Within SevenNet-l3i5 (machine-learned potential), monoclinic CHfNZr (P2/m, #10) (P2/m ordering, 67% unlike pairs) is found to have a ΔE relative to the P2/m ordered structure (25% unlike pairs) of 3.685 meV atom⁻¹.